Relaxed structures from a DFT study of Si on C's site at the C core of the basal 90° Shockley partial in SiC (P63mc)

They can include metastable forms and reference structures, such as a clean host or a free molecule. Learned potentials proposed many of the starting structures, and made any amorphous part.

The defect in the dipole's cell (C447Si449, charge -2), relaxed in r2SCAN:
896
Lattice="19.5527 -20.1928 -1.5565 17.7566 20.1928 1.5522 0 0 12.3107" pbc="T T T"
C 8.895 -5.508 -0.061
C 17.573 -17.967 -0.014
Si 19.365 -17.342 -0.008
C 19.456 -15.449 -0.01
Si 15.944 -14.799 -0.01
Si 21.245 -14.825 -0.011
C 15.977 -12.907 -0.011
C 21.292 -12.919 -0.012
Si 14.213 -12.28 -0.011
Si 19.52 -12.289 -0.011
Si 24.858 -12.307 -0.018
C 14.209 -10.405 -0.012
C 19.524 -10.395 -0.011
C 24.867 -10.394 -0.014
Si 12.434 -9.796 -0.014
Si 17.747 -9.768 -0.011
Si 23.085 -9.754 -0.012
Si 28.432 -9.757 -0.015
C 12.416 -7.923 -0.02
C 17.722 -7.874 -0.01
C 23.076 -7.842 -0.01
C 28.44 -7.829 -0.009
Si 8.887 -7.357 -0.033
Si 14.176 -7.288 -0.012
Si 19.492 -7.242 -0.009
Si 24.857 -7.196 -0.009
Si 30.232 -7.203 -0.016
C 14.138 -5.411 -0.01
C 19.44 -5.351 -0.008
C 24.83 -5.284 -0.004
C 30.258 -5.289 -0.021
Si 10.648 -4.886 -0.019
Si 5.399 -4.816 -0.024
Si 15.883 -4.752 -0.008
Si 21.205 -4.706 -0.01
Si 32.077 -4.689 -0.012
Si 26.619 -4.617 0.03
C 10.662 -3.051 -0.015
C 5.467 -2.938 -0.031
C 15.79 -2.862 -0.003
C 21.092 -2.811 -0.012
C 32.158 -2.785 -0.016
Si 14.009 -2.26 -0.003
Si 3.767 -2.234 -0.001
Si 19.274 -2.198 -0.007
Si 24.645 -2.115 0.012
Si 30.371 -2.108 -0.028
C 13.834 -0.372 0.01
C 3.981 -0.341 0.034
C 19.062 -0.313 -0.004
C 35.997 -0.307 -0.007
Si 12.062 0.22 0.032
C 26.565 -2.685 0.09
Si 5.819 0.256 0.076
Si 27.168 0.536 0.37
Si 9.569 0.297 0.935
C 8.055 -3.031 1.359
Si 25.079 0.532 1.403
C 8.992 2.15 1.379
C 20.224 -17.981 1.533
Si 22.03 -17.363 1.537
C 22.12 -15.464 1.53
C 16.808 -15.433 1.527
Si 18.588 -14.813 1.527
Si 23.92 -14.847 1.523
C 13.331 -12.886 1.528
C 18.631 -12.913 1.527
C 23.961 -12.934 1.522
Si 16.864 -12.285 1.527
Si 22.185 -12.294 1.526
C 11.552 -10.415 1.527
C 16.864 -10.4 1.527
C 22.193 -10.391 1.527
C 27.54 -10.403 1.523
Si 9.776 -9.813 1.525
Si 15.089 -9.78 1.527
Si 20.411 -9.762 1.528
Si 25.76 -9.751 1.525
C 9.767 -7.949 1.513
C 15.065 -7.897 1.526
C 20.392 -7.861 1.529
C 25.761 -7.829 1.529
Si 11.535 -7.334 1.523
Si 16.827 -7.259 1.529
Si 22.168 -7.225 1.529
Si 27.547 -7.185 1.535
C 6.251 -5.46 1.517
C 11.518 -5.476 1.523
C 16.777 -5.374 1.531
C 22.121 -5.33 1.531
C 27.555 -5.267 1.546
Si 8.023 -4.882 1.452
Si 13.25 -4.791 1.527
Si 18.531 -4.727 1.531
Si 23.894 -4.674 1.533
Si 29.382 -4.656 1.532
C 2.879 -2.871 1.541
C 13.18 -2.901 1.535
C 18.421 -2.834 1.533
C 23.779 -2.781 1.535
C 29.451 -2.76 1.533
Si 6.33 -2.366 1.513
Si 11.408 -2.315 1.521
Si 16.619 -2.217 1.54
Si 21.944 -2.174 1.532
Si 33.112 -2.174 1.527
C 11.218 -0.422 1.543
C 1.32 -0.319 1.55
C 21.694 -0.292 1.53
C 33.353 -0.285 1.501
Si 19.896 0.328 1.539
Si 35.152 0.337 1.523
Si 29.924 0.395 1.525
C 14.378 2.177 1.548
C 19.722 2.221 1.54
Si 5.17 2.802 1.542
Si 10.76 2.785 1.511
Si 16.151 2.821 1.543
Si 21.467 2.864 1.539
Si 31.858 2.891 1.542
C 5.247 4.704 1.537
C 10.698 4.681 1.53
C 16.068 4.713 1.541
C 21.396 4.75 1.544
C 31.924 4.778 1.544
Si 7.054 5.312 1.513
Si 12.474 5.327 1.538
Si 17.838 5.355 1.542
Si 28.429 5.453 1.548
C 7.084 7.236 1.528
C 12.451 7.235 1.54
C 17.8 7.25 1.543
C 23.12 7.282 1.547
C 28.429 7.319 1.543
Si 10.657 7.859 1.538
Si 16.014 7.87 1.542
Si 21.343 7.886 1.544
Si 26.654 7.911 1.549
C 10.658 9.777 1.542
C 16.007 9.765 1.544
C 21.329 9.764 1.543
C 26.645 9.773 1.539
Si 14.228 10.404 1.543
Si 19.557 10.395 1.543
Si 24.869 10.381 1.541
C 24.867 12.249 1.536
C 14.249 12.309 1.546
C 19.569 12.284 1.544
Si 16.037 12.93 1.546
Si 21.344 12.897 1.542
C 16.091 14.822 1.549
C 21.382 14.776 1.542
Si 17.886 15.449 1.549
Si 27.659 -2.092 1.607
C 16.402 -0.332 1.557
Si 3.121 0.305 1.563
Si 14.582 0.283 1.581
C 3.343 2.194 1.55
C 30.081 2.287 1.558
C 24.908 2.385 1.55
Si 26.662 2.988 1.602
C 26.666 4.844 1.573
Si 23.148 5.402 1.551
C 17.995 17.343 1.554
Si 16.247 17.995 1.552
C 6.473 -0.513 1.655
C 28.153 -0.24 1.737
Si 8.177 -0.443 2.387
Si 8.884 -7.347 3.047
C 8.88 -5.485 3.024
Si 8.838 -2.507 2.976
Si 24.686 -2.119 3.044
C 30.815 -0.251 3.015
C 24.409 -0.236 3.001
Si 22.555 0.36 3.048
Si 7.944 2.714 2.983
C 7.957 4.646 3.028
C 17.569 -17.966 3.066
Si 19.361 -17.342 3.068
C 19.453 -15.447 3.067
Si 15.954 -14.787 3.066
Si 21.243 -14.823 3.067
C 15.983 -12.9 3.067
C 21.29 -12.918 3.064
Si 14.215 -12.282 3.069
Si 19.519 -12.289 3.066
Si 24.859 -12.307 3.059
C 14.21 -10.408 3.067
C 19.523 -10.395 3.067
C 24.868 -10.394 3.064
Si 12.436 -9.801 3.065
Si 17.745 -9.769 3.067
Si 23.086 -9.754 3.066
Si 28.432 -9.756 3.065
C 12.42 -7.932 3.06
C 17.721 -7.875 3.068
C 23.076 -7.843 3.068
C 28.44 -7.828 3.074
Si 14.176 -7.287 3.064
Si 19.491 -7.242 3.068
Si 24.858 -7.197 3.069
Si 30.232 -7.204 3.075
C 14.137 -5.41 3.065
C 19.438 -5.353 3.07
C 24.832 -5.288 3.069
C 30.26 -5.289 3.084
Si 10.638 -4.863 3.052
Si 5.407 -4.821 3.07
Si 15.878 -4.748 3.07
Si 21.202 -4.707 3.069
Si 32.084 -4.697 3.074
Si 26.621 -4.619 3.075
C 10.615 -2.984 3.058
C 5.49 -2.943 3.081
C 15.777 -2.855 3.076
C 21.086 -2.816 3.07
C 32.177 -2.805 3.078
C 26.572 -2.688 3.078
Si 3.771 -2.244 3.086
Si 13.985 -2.248 3.083
Si 19.27 -2.199 3.073
Si 30.409 -2.112 3.07
C 13.7 -0.367 3.135
C 3.919 -0.349 3.125
C 19.05 -0.314 3.071
C 35.986 -0.304 3.075
Si 0.487 0.324 3.095
Si 17.251 0.311 3.084
Si 32.558 0.361 3.051
C 6.055 2.136 3.071
C 11.648 2.129 3.088
C 17.068 2.205 3.08
C 22.352 2.247 3.08
C 32.707 2.253 3.076
C 27.524 2.375 3.148
Si 13.446 2.784 3.089
Si 18.823 2.843 3.077
Si 24.07 2.928 3.1
Si 34.485 2.87 3.077
Si 29.276 2.994 3.092
C 13.378 4.685 3.08
C 18.741 4.731 3.08
C 24.031 4.8 3.1
C 29.302 4.848 3.083
Si 9.759 5.287 3.067
Si 15.157 5.336 3.081
Si 20.501 5.373 3.082
Si 25.785 5.441 3.107
Si 31.075 5.432 3.082
C 9.763 7.216 3.076
C 15.125 7.24 3.081
C 20.464 7.262 3.082
C 25.772 7.308 3.091
Si 7.981 7.869 3.07
Si 13.336 7.866 3.082
Si 18.684 7.878 3.081
Si 23.996 7.901 3.086
Si 29.316 7.914 3.083
C 13.333 9.771 3.083
C 18.672 9.764 3.082
C 23.984 9.767 3.08
Si 11.552 10.423 3.081
Si 16.897 10.399 3.082
Si 22.211 10.388 3.081
C 11.567 12.345 3.085
C 16.917 12.296 3.084
C 22.215 12.267 3.081
Si 18.697 12.918 3.084
Si 23.989 12.866 3.075
Si 13.364 12.952 3.084
C 18.749 14.806 3.087
C 13.408 14.85 3.085
Si 20.534 15.428 3.085
Si 15.217 15.466 3.087
C 15.321 17.362 3.089
Si 18.899 17.981 3.094
Si 11.81 0.227 3.169
Si 5.695 0.254 3.151
Si 27.875 0.562 3.443
Si 8.335 0.342 4.472
Si 29.965 0.537 4.471
C 20.221 -17.977 4.608
Si 22.029 -17.353 4.612
C 22.119 -15.458 4.604
C 16.806 -15.435 4.606
Si 18.588 -14.811 4.607
Si 23.917 -14.846 4.599
C 13.328 -12.893 4.608
C 18.63 -12.912 4.606
C 23.961 -12.932 4.598
Si 16.864 -12.284 4.607
Si 22.184 -12.293 4.603
C 11.553 -10.415 4.605
C 16.863 -10.399 4.607
C 22.193 -10.391 4.605
C 27.539 -10.402 4.6
Si 9.776 -9.815 4.6
Si 15.089 -9.778 4.605
Si 20.412 -9.761 4.605
Si 25.76 -9.749 4.603
C 9.767 -7.952 4.587
C 15.064 -7.894 4.605
C 20.393 -7.859 4.606
C 25.76 -7.826 4.608
Si 11.533 -7.334 4.595
Si 16.826 -7.258 4.606
Si 22.17 -7.221 4.607
Si 27.543 -7.176 4.612
C 6.25 -5.478 4.602
C 11.515 -5.474 4.591
C 16.775 -5.372 4.608
C 22.127 -5.324 4.607
C 27.534 -5.243 4.625
Si 8.017 -4.905 4.582
Si 13.253 -4.802 4.605
Si 18.53 -4.726 4.609
Si 23.905 -4.668 4.606
Si 29.337 -4.605 4.609
C 8.05 -3.064 4.551
C 2.879 -2.869 4.624
C 13.189 -2.92 4.614
C 18.418 -2.834 4.611
C 23.813 -2.765 4.598
C 29.335 -2.633 4.605
Si 11.42 -2.37 4.63
Si 6.382 -2.303 4.616
Si 16.618 -2.217 4.615
Si 21.955 -2.172 4.601
Si 33.121 -2.174 4.609
C 1.333 -0.319 4.647
C 16.408 -0.331 4.62
C 21.695 -0.292 4.578
C 33.351 -0.285 4.607
Si 14.596 0.287 4.634
Si 19.895 0.327 4.599
Si 35.15 0.339 4.618
Si 25.117 0.387 4.6
C 3.356 2.192 4.638
C 8.797 2.173 4.57
C 14.393 2.182 4.62
C 19.718 2.221 4.614
C 24.955 2.285 4.632
C 30.139 2.388 4.62
Si 10.681 2.713 4.612
Si 5.191 2.791 4.635
Si 16.158 2.825 4.619
Si 21.461 2.865 4.616
Si 31.891 2.934 4.618
C 10.661 4.64 4.614
C 5.256 4.695 4.618
C 16.073 4.715 4.618
C 21.393 4.751 4.62
C 26.664 4.832 4.649
C 31.942 4.806 4.619
Si 7.063 5.303 4.591
Si 12.454 5.305 4.617
Si 17.84 5.356 4.619
Si 23.142 5.414 4.627
Si 28.43 5.443 4.632
C 7.086 7.231 4.606
C 12.442 7.223 4.618
C 17.801 7.252 4.62
C 23.116 7.289 4.624
C 28.429 7.312 4.624
Si 10.656 7.861 4.615
Si 16.015 7.871 4.62
Si 21.34 7.888 4.622
Si 26.655 7.91 4.627
C 10.658 9.778 4.619
C 16.007 9.766 4.621
C 21.327 9.764 4.62
C 26.645 9.77 4.617
Si 14.229 10.407 4.621
Si 19.556 10.396 4.621
Si 24.87 10.38 4.618
C 24.867 12.25 4.613
C 14.249 12.312 4.623
C 19.569 12.285 4.622
Si 16.038 12.931 4.623
Si 21.344 12.897 4.621
C 16.091 14.823 4.625
C 21.385 14.777 4.623
Si 17.886 15.451 4.627
C 17.994 17.347 4.633
Si 16.244 17.996 4.63
Si 27.381 -2.064 4.673
C 6.568 -0.402 4.693
Si 3.143 0.305 4.675
Si 26.668 2.97 4.674
C 11.017 -0.538 4.835
C 26.89 -0.233 4.798
C 9.485 -0.549 5.57
Si 8.972 -2.388 5.993
C 17.571 -17.966 6.141
Si 19.362 -17.34 6.147
C 19.455 -15.446 6.144
Si 15.944 -14.799 6.145
Si 21.243 -14.822 6.143
C 15.977 -12.907 6.144
C 21.291 -12.917 6.143
Si 14.213 -12.28 6.144
Si 19.519 -12.288 6.144
Si 24.856 -12.302 6.138
C 14.209 -10.406 6.143
C 19.523 -10.394 6.144
C 24.866 -10.39 6.142
Si 12.434 -9.797 6.144
Si 17.746 -9.767 6.144
Si 23.084 -9.752 6.143
Si 28.432 -9.756 6.14
C 12.416 -7.924 6.141
C 17.722 -7.874 6.144
C 23.075 -7.841 6.145
C 28.44 -7.828 6.147
Si 8.887 -7.367 6.129
Si 14.175 -7.287 6.144
Si 19.491 -7.241 6.146
Si 24.857 -7.196 6.146
Si 30.232 -7.203 6.139
C 8.896 -5.524 6.109
C 14.135 -5.409 6.147
C 19.439 -5.351 6.146
C 30.258 -5.289 6.135
Si 10.647 -4.894 6.141
Si 5.404 -4.815 6.137
Si 15.88 -4.749 6.148
Si 21.205 -4.705 6.145
Si 32.077 -4.689 6.144
C 5.482 -2.93 6.139
C 21.092 -2.811 6.143
C 32.157 -2.785 6.139
Si 19.273 -2.197 6.147
Si 30.371 -2.108 6.127
C 19.061 -0.312 6.149
C 24.232 -0.26 6.103
C 30.634 -0.218 6.079
Si 22.49 0.351 6.128
Si 32.491 0.372 6.125
C 11.686 2.127 6.144
Si 7.941 2.771 6.129
C 7.951 4.68 6.144
Si 9.759 5.299 6.149
Si 7.98 7.87 6.149
C 24.83 -5.284 6.152
Si 26.619 -4.617 6.186
C 10.654 -3.059 6.151
C 15.782 -2.858 6.154
C 26.565 -2.685 6.245
Si 13.997 -2.253 6.157
Si 3.78 -2.236 6.167
Si 24.646 -2.115 6.167
C 13.789 -0.365 6.178
C 4.03 -0.344 6.228
C 35.996 -0.307 6.151
Si 11.991 0.231 6.219
Si 0.479 0.327 6.17
Si 17.248 0.31 6.16
C 6.092 2.15 6.189
C 17.066 2.204 6.159
C 22.343 2.247 6.15
C 32.694 2.254 6.155
C 27.513 2.353 6.226
Si 13.463 2.798 6.152
Si 18.823 2.84 6.156
Si 24.064 2.933 6.153
Si 29.27 2.945 6.175
Si 34.477 2.865 6.157
C 13.384 4.693 6.155
C 18.741 4.729 6.158
C 24.028 4.802 6.159
C 29.295 4.818 6.169
Si 15.16 5.34 6.156
Si 20.501 5.372 6.16
Si 25.785 5.439 6.181
Si 31.067 5.419 6.16
C 9.764 7.223 6.154
C 15.127 7.242 6.158
C 20.464 7.261 6.161
C 25.771 7.307 6.168
Si 13.336 7.864 6.156
Si 18.684 7.878 6.16
Si 23.996 7.9 6.163
Si 29.316 7.914 6.16
C 13.334 9.768 6.159
C 18.672 9.764 6.16
C 23.984 9.766 6.158
Si 11.554 10.418 6.159
Si 16.897 10.399 6.16
Si 22.21 10.386 6.159
C 11.572 12.334 6.163
C 16.916 12.297 6.162
C 22.213 12.263 6.159
Si 13.366 12.95 6.164
Si 18.697 12.918 6.162
Si 23.987 12.855 6.155
C 13.414 14.847 6.167
C 18.748 14.806 6.164
Si 20.533 15.43 6.165
Si 15.22 15.466 6.166
C 15.327 17.361 6.169
Si 18.901 17.982 6.177
Si 5.905 0.251 6.283
Si 27.168 0.536 6.525
Si 9.42 0.215 7.384
C 8.068 -3.032 7.534
Si 8.029 -4.881 7.621
Si 25.078 0.532 7.558
C 8.965 2.109 7.586
C 20.22 -17.979 7.686
Si 22.025 -17.358 7.689
C 22.116 -15.46 7.684
C 16.808 -15.433 7.683
Si 18.587 -14.812 7.682
Si 23.916 -14.843 7.677
C 13.331 -12.886 7.684
C 18.631 -12.912 7.683
C 23.959 -12.93 7.677
Si 16.864 -12.285 7.682
Si 22.183 -12.292 7.681
C 11.553 -10.416 7.683
C 16.864 -10.4 7.682
C 22.192 -10.39 7.682
C 27.541 -10.4 7.679
Si 9.777 -9.815 7.683
Si 15.089 -9.781 7.683
Si 20.411 -9.761 7.683
Si 25.76 -9.75 7.681
C 9.769 -7.952 7.674
C 15.066 -7.897 7.681
C 20.392 -7.861 7.684
C 25.76 -7.828 7.685
Si 11.533 -7.33 7.684
Si 16.828 -7.259 7.684
Si 22.168 -7.224 7.684
Si 27.547 -7.185 7.69
C 6.255 -5.46 7.674
C 11.514 -5.468 7.688
C 16.778 -5.373 7.685
C 22.121 -5.329 7.685
C 27.555 -5.267 7.702
Si 13.248 -4.789 7.685
Si 18.532 -4.727 7.685
Si 23.895 -4.674 7.688
Si 29.382 -4.656 7.688
C 2.878 -2.873 7.696
C 13.176 -2.899 7.696
C 18.422 -2.834 7.687
C 23.78 -2.781 7.69
C 29.451 -2.76 7.688
Si 6.365 -2.359 7.682
Si 11.404 -2.311 7.684
Si 16.621 -2.216 7.692
Si 21.944 -2.174 7.686
Si 33.11 -2.173 7.682
C 1.327 -0.318 7.706
C 16.404 -0.331 7.706
C 21.695 -0.292 7.684
C 33.35 -0.285 7.655
Si 3.133 0.309 7.724
Si 14.586 0.286 7.728
Si 19.898 0.328 7.692
Si 35.147 0.338 7.677
Si 29.924 0.395 7.68
C 3.342 2.197 7.707
C 14.384 2.18 7.701
C 19.723 2.221 7.694
C 30.081 2.287 7.713
C 24.908 2.385 7.706
Si 5.168 2.804 7.699
Si 10.75 2.766 7.676
Si 16.154 2.823 7.697
Si 21.467 2.864 7.694
Si 31.857 2.891 7.698
C 5.246 4.707 7.694
C 10.689 4.67 7.688
C 16.069 4.714 7.696
C 21.397 4.75 7.699
C 26.666 4.844 7.729
C 31.923 4.778 7.699
Si 7.048 5.329 7.674
Si 12.47 5.321 7.694
Si 17.839 5.355 7.697
Si 23.148 5.402 7.706
Si 28.429 5.453 7.703
C 7.081 7.247 7.687
C 12.448 7.232 7.696
C 17.8 7.251 7.698
C 23.12 7.281 7.703
C 28.429 7.318 7.699
Si 10.657 7.861 7.694
Si 16.014 7.871 7.698
Si 21.343 7.885 7.7
Si 26.655 7.911 7.704
C 10.658 9.778 7.698
C 16.007 9.765 7.699
C 21.329 9.763 7.699
C 26.646 9.772 7.696
Si 14.228 10.404 7.699
Si 19.557 10.395 7.699
Si 24.869 10.377 7.697
C 24.866 12.243 7.693
C 14.249 12.309 7.702
C 19.57 12.285 7.7
Si 16.037 12.93 7.702
Si 21.345 12.897 7.698
C 16.091 14.821 7.704
C 21.385 14.777 7.7
Si 17.886 15.449 7.705
C 17.994 17.342 7.711
Si 16.247 17.995 7.708
Si 27.659 -2.092 7.762
C 11.174 -0.42 7.751
Si 26.662 2.988 7.757
C 6.733 -0.522 7.906
C 28.152 -0.24 7.892
C 8.26 -0.522 8.617
Si 8.806 -2.352 9.07
Si 7.93 2.737 9.129
C 17.568 -17.966 9.221
Si 19.36 -17.341 9.222
C 19.453 -15.447 9.223
Si 15.954 -14.787 9.222
Si 21.241 -14.822 9.223
C 15.983 -12.9 9.223
C 21.29 -12.917 9.22
Si 14.215 -12.282 9.224
Si 19.518 -12.289 9.222
Si 24.858 -12.306 9.214
C 14.21 -10.408 9.222
C 19.523 -10.395 9.222
C 24.867 -10.392 9.22
Si 12.437 -9.8 9.221
Si 17.746 -9.769 9.222
Si 23.085 -9.754 9.221
Si 28.432 -9.755 9.221
C 12.422 -7.931 9.217
C 17.722 -7.876 9.222
C 23.075 -7.842 9.223
C 28.44 -7.828 9.229
Si 8.885 -7.343 9.205
Si 14.178 -7.288 9.219
Si 19.491 -7.243 9.223
Si 24.857 -7.197 9.224
Si 30.232 -7.204 9.23
C 8.88 -5.482 9.183
C 14.14 -5.412 9.218
C 19.439 -5.353 9.225
C 24.832 -5.287 9.224
C 30.26 -5.289 9.239
Si 5.406 -4.818 9.222
Si 10.62 -4.833 9.206
Si 15.882 -4.749 9.224
Si 21.203 -4.707 9.224
Si 32.083 -4.697 9.23
Si 26.621 -4.619 9.231
C 5.489 -2.941 9.229
C 10.577 -2.939 9.211
C 15.785 -2.856 9.229
C 21.087 -2.816 9.224
C 32.177 -2.805 9.234
C 26.572 -2.688 9.234
Si 3.774 -2.246 9.235
Si 13.997 -2.249 9.235
Si 19.272 -2.199 9.227
Si 24.685 -2.119 9.199
Si 30.409 -2.112 9.225
C 19.054 -0.315 9.224
C 30.814 -0.251 9.17
C 35.981 -0.304 9.227
C 24.409 -0.236 9.156
Si 0.48 0.326 9.243
Si 17.258 0.311 9.233
Si 22.555 0.359 9.203
Si 32.557 0.361 9.206
C 6.057 2.137 9.222
C 11.668 2.122 9.238
C 17.071 2.206 9.233
C 22.352 2.247 9.235
C 32.706 2.253 9.231
Si 13.455 2.787 9.242
Si 18.825 2.844 9.232
Si 34.484 2.87 9.232
Si 29.276 2.994 9.247
C 7.951 4.658 9.185
C 13.379 4.686 9.235
C 18.742 4.731 9.235
C 29.302 4.848 9.238
Si 9.755 5.286 9.222
Si 15.158 5.337 9.236
Si 20.501 5.373 9.237
Si 31.075 5.431 9.238
C 9.762 7.216 9.231
C 15.125 7.241 9.237
C 20.465 7.262 9.238
C 25.772 7.308 9.247
Si 7.98 7.873 9.227
Si 13.335 7.863 9.237
Si 18.684 7.878 9.237
Si 23.996 7.9 9.242
Si 29.316 7.913 9.239
C 13.332 9.769 9.239
C 18.672 9.764 9.237
C 23.984 9.766 9.237
Si 11.552 10.423 9.237
Si 16.898 10.399 9.238
Si 22.212 10.388 9.237
C 11.567 12.345 9.241
C 16.917 12.296 9.24
C 22.216 12.267 9.236
Si 18.697 12.918 9.24
Si 23.99 12.865 9.231
Si 13.363 12.952 9.239
C 13.407 14.85 9.24
C 18.749 14.805 9.242
Si 20.533 15.427 9.24
Si 15.216 15.466 9.242
C 15.319 17.362 9.243
Si 18.9 17.981 9.249
C 3.957 -0.35 9.263
C 13.733 -0.365 9.282
Si 5.751 0.245 9.296
Si 11.868 0.221 9.323
C 27.523 2.375 9.303
Si 24.069 2.928 9.256
C 24.031 4.8 9.256
Si 25.785 5.441 9.262
Si 27.875 0.562 9.599
Si 8.329 0.23 10.414
Si 29.965 0.537 10.627
C 9.769 -7.95 10.742
Si 11.532 -7.325 10.746
C 11.513 -5.46 10.739
Si 8.022 -4.862 10.719
C 8.057 -2.998 10.662
C 21.695 -0.293 10.734
C 8.783 2.096 10.655
Si 10.68 2.69 10.746
Si 7.057 5.308 10.743
C 20.221 -17.979 10.761
Si 22.029 -17.356 10.764
C 22.119 -15.46 10.759
C 16.806 -15.436 10.762
Si 18.588 -14.811 10.763
Si 23.917 -14.847 10.753
C 13.328 -12.893 10.763
C 18.631 -12.913 10.761
C 23.961 -12.933 10.753
Si 16.865 -12.285 10.763
Si 22.184 -12.294 10.758
C 11.553 -10.415 10.759
C 16.864 -10.399 10.762
C 22.193 -10.391 10.76
C 27.539 -10.404 10.756
Si 9.777 -9.813 10.755
Si 15.09 -9.779 10.76
Si 20.412 -9.761 10.761
Si 25.76 -9.75 10.759
C 15.066 -7.895 10.759
C 20.393 -7.859 10.762
C 25.76 -7.827 10.763
Si 16.828 -7.259 10.761
Si 22.17 -7.222 10.762
Si 27.543 -7.177 10.768
C 6.258 -5.464 10.754
C 16.778 -5.374 10.763
C 22.127 -5.324 10.763
C 27.533 -5.243 10.78
Si 13.258 -4.804 10.757
Si 18.533 -4.727 10.764
Si 23.905 -4.668 10.762
Si 29.337 -4.605 10.765
C 2.874 -2.87 10.77
C 13.202 -2.927 10.762
C 18.423 -2.835 10.766
C 23.813 -2.765 10.754
C 29.335 -2.633 10.761
Si 11.441 -2.372 10.769
Si 6.369 -2.297 10.765
Si 16.626 -2.218 10.768
Si 21.955 -2.172 10.757
Si 33.121 -2.174 10.764
Si 27.381 -2.065 10.828
C 6.586 -0.401 10.843
C 1.327 -0.319 10.784
C 16.427 -0.332 10.771
C 33.351 -0.285 10.762
Si 3.132 0.306 10.802
Si 14.626 0.287 10.78
Si 19.895 0.327 10.755
Si 35.148 0.339 10.773
Si 25.116 0.387 10.755
C 3.35 2.194 10.783
C 14.402 2.181 10.773
C 19.718 2.22 10.77
C 24.955 2.285 10.787
C 30.139 2.387 10.776
Si 5.183 2.793 10.78
Si 16.163 2.826 10.773
Si 21.461 2.864 10.771
Si 31.892 2.933 10.774
Si 26.668 2.97 10.83
C 10.655 4.625 10.765
C 5.251 4.698 10.768
C 16.075 4.716 10.773
C 21.394 4.751 10.776
C 26.664 4.832 10.805
C 31.942 4.806 10.775
Si 12.452 5.299 10.771
Si 17.842 5.357 10.774
Si 23.141 5.414 10.782
Si 28.429 5.443 10.787
C 7.084 7.234 10.76
C 12.44 7.219 10.773
C 17.802 7.252 10.775
C 23.116 7.289 10.78
C 28.429 7.312 10.779
Si 10.655 7.859 10.77
Si 16.015 7.871 10.775
Si 21.341 7.889 10.777
Si 26.655 7.909 10.783
C 10.658 9.777 10.775
C 16.007 9.766 10.776
C 21.328 9.766 10.776
C 26.645 9.769 10.774
Si 14.229 10.406 10.776
Si 19.557 10.396 10.777
Si 24.871 10.381 10.774
C 14.249 12.312 10.778
C 19.57 12.285 10.778
C 24.868 12.251 10.769
Si 16.037 12.931 10.779
Si 21.345 12.897 10.776
C 16.09 14.822 10.78
C 21.385 14.776 10.777
Si 17.884 15.45 10.781
C 17.991 17.346 10.785
Si 16.241 17.996 10.783
C 11.102 -0.537 10.932
C 26.89 -0.233 10.954
C 9.582 -0.539 11.526
Si 8.989 -2.359 12.126
C 30.635 -0.218 12.235
Si 7.932 2.742 12.237
C 24.232 -0.261 12.259
Si 0.48 0.325 12.319
Si 17.25 0.31 12.319
Si 22.489 0.35 12.284
Si 32.492 0.372 12.281
C 6.076 2.147 12.331
C 11.691 2.118 12.288
C 17.066 2.204 12.316
C 22.343 2.247 12.306
C 32.695 2.254 12.311
Si 13.469 2.797 12.303
Si 18.823 2.84 12.313
Si 24.064 2.932 12.309
Si 29.27 2.945 12.331
Si 34.478 2.864 12.313
C 7.949 4.661 12.279
C 13.384 4.691 12.31
C 18.741 4.729 12.314
C 24.028 4.802 12.314
C 29.295 4.818 12.324
Si 9.757 5.29 12.299
Si 15.161 5.339 12.31
Si 20.501 5.372 12.315
Si 25.785 5.439 12.337
Si 31.067 5.419 12.315
C 9.763 7.217 12.307
C 15.127 7.241 12.313
C 20.464 7.261 12.316
C 25.771 7.307 12.324
Si 7.98 7.868 12.303
Si 13.337 7.863 12.31
Si 18.684 7.878 12.315
Si 23.996 7.901 12.319
Si 29.316 7.914 12.316
C 13.334 9.768 12.313
C 18.672 9.764 12.315
C 23.985 9.768 12.313
Si 11.554 10.417 12.314
Si 16.897 10.399 12.316
Si 22.212 10.389 12.314
C 11.572 12.334 12.318
C 16.916 12.296 12.317
C 22.217 12.268 12.314
Si 13.366 12.95 12.319
Si 18.696 12.918 12.317
Si 23.992 12.865 12.309
C 13.413 14.847 12.322
C 18.747 14.806 12.318
Si 20.531 15.429 12.317
Si 15.219 15.466 12.321
C 15.326 17.361 12.324
Si 18.897 17.982 12.325
C 27.513 2.352 12.382
